Computed values

HSE06 predicts that rhombohedral CdSiF6 (R-3) has a calculated band gap of 7.43 eV.